Calculated properties

formula  space group  case  theory  remark  result
Ni₂Au₃CuSn₆  P-31m  -  BEEF-vdW  -  average DOS within approximately ±0.4 eV of the Fermi level 0.455 states/eV per atom
NpOS  P4/nmm  -  PBEsol+SOC  doubtful  average DOS within approximately ±0.2 eV of the Fermi level 1.571 states/eV per atom
W2IrPt  P4/mmm  (110) surface, 5.8 Å film  DFT-HSE06  -  theoretical energy band gap 0.0 eV
ordered Cd₀.₂₅Zn₀.₇₅Se₀.₁₂₅S₀.₆₂₅Te₀.₂₅  Cm  -  Stillinger-Weber (force field)  -  polycrystalline transverse sound velocity 2.636 km s⁻¹; Debye temperature derived from elastic moduli 305.8 K
CaRh₆As₄  P-6m2  neutral vacant As site (6-fold site), 33 atoms per supercell  r2SCAN+D3(BJ)-ATM  -  average DOS within approximately ±0.4 eV of the Fermi level 0.452 states/eV per atom
KCoCl3  P63/mmc  (10-10) surface, 5.9 Å film  DFT-r2SCAN  -  ionisation energy 5.4 eV
MgLa3Al2  P-3m1  -  SOGGA  doubtful: it includes the strain energy of another functional's geometry  formation enthalpy -0.2 eV/atom
SrCaZnP2  Cmc21  Y substituting for Sr, 1 in 6  DFT-r2SCAN  -  unit-cell edge length a 4.144 Å; unit-cell parameter b 15.98 Å; unit-cell parameter c 6.947 Å; average distance from the impurity site to the 5 nearest atoms 2.925 Å; ΔV_atom/V_atom -1.696 %
La₃CoAl₃Si₂(10-10)  P-62m  18.4 Å thick  SCAN+rVV10  doubtful: it includes the strain energy of another functional's geometry  E_surf 1.2 J/m²
zirconium germanate  C2/c  -  evGW0@r2SCAN  -  theoretical width of the largest electronic gap close to EF 6.218 eV; theoretical energy separation between the highest filled and lowest empty states 6.218 eV
Ti₆Ga₂P  P-62m  Mn on the Ti site (12-fold site), 1 of 18 replaced  r2SCAN+rVV10  doubtful: it includes the strain energy of another functional's geometry  substitution energy 0.9 eV
Rh₂Sn(0 0 1)  Pnma  12.0 Å thick  DFT-HSE06  -  E_vac − EF 4.4 eV
sodium antimony disulfide  -  thin film exposing the (001) face, thickness ~11 Å, Ag replacing the outermost Na atoms  DFT-HSE06  -  ionisation energy 5.4 eV
L10 PdCd(1 1 0)  -  6.4 Å thick  DFT-r2SCAN  -  E_vac − EF 4.3 eV
HfTi₂Te₆  P-31m  -  r2SCAN-L  doubtful: it includes the strain energy of another functional's geometry  energy relative to the composition-weighted average of TiTe₂ and HfTe₂ in their P-3m1 forms 9.333 meV per atom
Pt₂Cu₄Al₉  R3  Pb on the Pt site (site 2 of 2), 1 of 4 replaced  r2SCAN+SOC  -  average DOS within approximately ±0.4 eV of the Fermi level 0.258 states/eV per atom
Sc4Ga2Ge3O15  Cc  -  DFT-PBEsol  -  bulk modulus K 151 GPa
FeNi₅B₄  C2/m  -  DFT-PBEsol  -  average distance from Fe to its 4 nearest neighbors 2.028 Å; average distance from Ni to its 4 nearest neighbors 2.129 Å
Mn₂Fe₂Co(0 1 0)  Fmmm  3.9 Å thick  WC  -  net spin moment 1.2 μ_B/atom
diiron silicide(11-20)  P-3m1  5.8 Å thick  DFT-HSE06  -  theoretical energy band gap 0.0 eV
Fe₂Pd₆Cu(1 0 0)  Fmmm  3.9 Å thick  DFT-HSE06  -  E_vac − EF 4.7 eV
Ta₂WVS₈  P3m1  P on the S site (site 6 of 8), 1 of 24 replaced  DFT-r2SCAN  -  average DOS within approximately ±0.4 eV of the Fermi level 0.364 states/eV per atom; spin polarization near EF -19.33 %; total spin moment per cell 7.15 Bohr magnetons; highest spin moment of any atom 1.018 Bohr magnetons
K₂PdNiH₆  P-3m1  Cu on the Ni site, 1 of 6 replaced  DFT (LDA)  doubtful: it includes the strain energy of another functional's geometry  substitution energy 0.9 eV
CrRu3  P-6m2  (11-20) surface, 8.0 Å film  DFT-HSE06  doubtful: it includes the strain energy of another functional's geometry  E_surf 3.1 J/m²
CuIn₅S₄Se₄  P-42m  neutral vacant In site (next to 4 Se), 28 atoms per supercell  DFT-r2SCAN  doubtful: the moment doesn't fit the electron count, so bands are partly filled on this k-mesh  total spin moment per cell 2.51 Bohr magnetons; highest spin moment of any atom 0.356 Bohr magnetons
ordered Hf₀.₅Ti₀.₅NiCuIn  P-4m2  Sn on the In site (site 1 of 2), 1 of 8 replaced  DFT-r2SCAN  -  substitution energy -0.2 eV
Sr2MgBi2  Cmc21  (100) surface, 9.7 Å film  DFT-r2SCAN  -  E_vac − E_CBM 3.2 eV
Cu₂SiS₃(1 1 0)  Cmc2₁  16.3 Å thick  EV93  -  ionisation energy 4.8 eV
HfZrCS  R3m  (11-20) surface, 8.4 Å film  DFT-HSE06  -  theoretical energy band gap 0.0 eV
Au3Al3SeS5  Cm  -  PBEsol+D3(BJ)  -  average volume per atom 19 Å3/atom
Pd₆AgGa₂  Fmmm  -  MACE-MPA-0 (machine-learned potential)  -  bulk modulus K 137 GPa
BiFeAl2O6  R3  neutral Al vacancy (site 2 of 2), 40-atom cell  DD-RSH-CAM  not the ground state  theoretical width of the largest electronic gap close to EF 2.485 eV; theoretical energy separation between the highest filled and lowest empty states 0.472 eV; total spin moment per cell 17 Bohr magnetons; highest spin moment of any atom 4.360 Bohr magnetons